Simulation summary

crystal & symmetry & method & refractive index at 589 nm (across c) & refractive index at 589 nm (along c) \\
\hline
NaAg$_2$SbCl$_6$ & R3, No. 146 & r2SCAN+rVV10 shifted to the HSE06 gap & 2.09 & 2.04 \\